Computed values

Q: What does GGA-PBEsol give for rhombohedral AgNaF₂ in #166?
A: The elastic modulus C33 is 156.5 GPa, the elastic modulus C44 is 1.91 GPa and the Voigt-Reuss-Hill Poisson ratio ν_VRH is 0.401.

Q: What does SevenNet-l3i5 (machine-learned potential) give for cubic RhCr₂ in #227?
A: The bulk modulus K is 236 GPa.

Q: What does HISS give for orthorhombic Mo₃HfC₄ in #65 (lattice parameters set to HfTa₃C₄ values)?
A: The density of states within about 0.2 eV of the Fermi energy is 0.419 states/eV per atom.

Q: What does GGA-PBEsol give for cubic IrTaSi in #216?
A: The calculated lowest direct band-gap energy E_dir is 1.364 eV.

Q: What does GGA-PBEsol give for tetragonal Mo₃WTa₂ in #123?
A: The basal-plane ρλ is 8.045 10⁻¹⁶ Ω m², the ρλ figure of merit for c-axis transport is 8.195 10⁻¹⁶ Ω m², the Voigt-Reuss-Hill Poisson ratio ν_VRH is 0.311, the longitudinal wave velocity of the polycrystalline aggregate is 5.388 km s⁻¹, the polycrystalline shear wave velocity is 2.824 km s⁻¹ and the θD from elastic constants is 372.7 K.

Task: estimate the GGA-PBEsol result for monoclinic Bi₂Sn₂Te₄S in #8.
Answer: mean atomic volume 32.3 Å³/atom

Task: estimate the GGA-PBEsol result for MgZnHfTiN4 in P2/m.
Answer: calculated lowest direct band-gap energy E_dir 0.884 eV

Task: estimate the r²SCAN result for trigonal BaRbSbCl₆ in #149.
Answer: E_f -1.90 eV/atom